Compound & Space group & Method & Density of states N(E) averaged over approximately EF ± 0.4 eV [states/eV per atom] \\
\hline
In2PSb & R-3m & DFT-PBEsol & 0.447 \\